First-principles data

Calculations on O vacancy with added N near the amorphous HfO2/amorphous SiO2 interface (within non-crystalline HfO2, 0.3 Å from interface no. 1) with DFT-HSE06 (remark: one site in one model; a lower structure may be missing; not checked against measurements) yield a dissociation energy for release of a free N atom, defect charge q = +2 in both initial and final states of 1.16 eV, an E_bind of N (isolated-atom reference, positive = stable against loss of the atom), E_F at the amorphous HfO2 VBM of 1.16 eV and an E_b(N) at E_F = midgap of a-HfO2 (vs. free N atom, E_b > 0 means bound) of 5.28 eV.